Computed values

Sc-Li-Cd-Ga compound Sc₆Li₂CdGa₃ [Immm, No. 71]; r2SCAN; avg. distance from Li to its 8 NNs 2.930 Å